Task: estimate the r2SCAN+U+rVV10 result for MnRuO3(SO4) (P-1).
Answer: formation enthalpy -1.44 eV per atom

Q: What does r2SCAN+U give for AgMnFeO4 (P2/m)?
A: The formation enthalpy is -1.41 eV per atom.

Task: estimate the DFT (r2SCAN) result for Sc5Ge2 (Pmc21).
Answer: formation enthalpy -0.63 eV per atom

Q: What does r2SCAN+rVV10 give for NbSeF2 (Imma)?
A: The formation enthalpy is -2.36 eV per atom.

Q: What does r2SCAN+rVV10 give for Ge3Se7 (P-1)?
A: The formation enthalpy is -0.22 eV per atom.

Task: estimate the r2SCAN+rVV10 result for Y2PtP2S (P21/m).
Answer: formation enthalpy -1.53 eV per atom

Task: estimate the DFT (r2SCAN) result for KNiO2 (P-1).
Answer: formation enthalpy -1.32 eV per atom

Q: What does DFT (r2SCAN) give for CaScVO4 (Pnma)?
A: The formation enthalpy is -3.26 eV per atom.